First-principles data

Mg₆Ni₁₆P₇ (#225); r²SCAN; current spin polarisation (positive for majority spin) 0.0 %; minimum plasma frequency over all directions 3.45 eV; maximum directional plasma frequency ω_p,max 3.45 eV; resistivity–mean free path product 16.8 10⁻¹⁶ Ω m²; resistivity times electron mean free path along the axis where the product is smallest 16.8 10⁻¹⁶ Ω m²; ρλ figure of merit along the least favorable axis 16.8 10⁻¹⁶ Ω m²
L10 TaIr; r²SCAN; current spin polarisation (positive for majority spin) 0.0 %; minimum plasma frequency over all directions 7.63 eV; maximum directional plasma frequency ω_p,max 7.67 eV; resistivity–mean free path product 6.4 10⁻¹⁶ Ω m²; resistivity times electron mean free path along the axis where the product is smallest 6.3 10⁻¹⁶ Ω m²; ρλ figure of merit along the least favorable axis 6.8 10⁻¹⁶ Ω m²
MgAg₂Sb (#63); GGA-PBEsol; current spin polarisation (positive for majority spin) 0.0 %
Sr₂OsN₃ (#71); r²SCAN; current spin polarisation (positive for majority spin) 0.0 %; minimum plasma frequency over all directions 0.16 eV; maximum plasma frequency (r2SCAN) 5.49 eV; resistivity–mean free path product 47.3 10⁻¹⁶ Ω m²; resistivity times electron mean free path along the axis where the product is smallest 16.2 10⁻¹⁶ Ω m²; RMS Fermi velocity v_F,rms 9.90 10⁵ m/s
NaTi₂O₃ (#164); r²SCAN; current spin polarisation (positive for majority spin) 0.0 %; minimum plasma frequency over all directions 0.17 eV; maximum directional plasma frequency ω_p,max 2.93 eV; resistivity–mean free path product 38.6 10⁻¹⁶ Ω m²; resistivity times electron mean free path along the axis where the product is smallest 25.8 10⁻¹⁶ Ω m²; RMS Fermi velocity v_F,rms 4.40 10⁵ m/s
Sr2Cu2O5 (Pbam); r²SCAN; current spin polarisation (positive for majority spin) 0.0 %; minimum plasma frequency over all directions 0.81 eV; maximum directional plasma frequency ω_p,max 2.18 eV; resistivity–mean free path product 56.5 10⁻¹⁶ Ω m²; resistivity times electron mean free path along the axis where the product is smallest 30.7 10⁻¹⁶ Ω m²; ρλ figure of merit along the least favorable axis 125.2 10⁻¹⁶ Ω m²
LiW₃O₉ (#123); r²SCAN; current spin polarisation (positive for majority spin) 0.0 %; minimum plasma frequency over all directions 3.73 eV; maximum directional plasma frequency ω_p,max 3.87 eV; resistivity–mean free path product 25.2 10⁻¹⁶ Ω m²; resistivity times electron mean free path along the axis where the product is smallest 24.3 10⁻¹⁶ Ω m²; ρλ figure of merit along the least favorable axis 27.2 10⁻¹⁶ Ω m²
CsPd₅BiS₂ (#123); r2SCAN+rVV10; current spin polarisation (positive for majority spin) 0.0 %; RMS Fermi velocity v_F,rms 5.45 10⁵ m/s; minimum plasma frequency over all directions 0.63 eV; resistivity–mean free path product 20.5 10⁻¹⁶ Ω m²; resistivity times electron mean free path along the axis where the product is smallest 13.9 10⁻¹⁶ Ω m²; ρλ figure of merit along the least favorable axis 443.4 10⁻¹⁶ Ω m²
LaRhGe₃ (#107); r²SCAN; current spin polarisation (positive for majority spin) 0.0 %
TiMo2B4 (Immm); r²SCAN; current spin polarisation (positive for majority spin) 0.0 %; minimum plasma frequency over all directions 5.72 eV; maximum directional plasma frequency ω_p,max 5.92 eV; average resistivity–mean free path product 9.1 10⁻¹⁶ Ω m²; resistivity times electron mean free path along the axis where the product is smallest 8.8 10⁻¹⁶ Ω m²; ρλ figure of merit along the least favorable axis 9.9 10⁻¹⁶ Ω m²
MoP3 (Pnma); r²SCAN; current spin polarisation (positive for majority spin) 0.0 %; minimum plasma frequency over all directions 1.94 eV; maximum directional plasma frequency ω_p,max 3.44 eV; resistivity–mean free path product 23.6 10⁻¹⁶ Ω m²; resistivity times electron mean free path along the axis where the product is smallest 14.4 10⁻¹⁶ Ω m²; ρλ figure of merit along the least favorable axis 45.2 10⁻¹⁶ Ω m²
Ti₂TcH₂ (#139); r²SCAN; current spin polarisation (positive for majority spin) 0.0 %